gaseous MoCl4(NCMe)2, name: bis(acetonitrile)tetrachloromolybdenum
functional: B2GP-PLYP-D3(BJ)//ωB97X-D3(BJ)
remark: not checked against measurements; the ion may have a lower form
electron affinity (adiabatic): 2.47 eV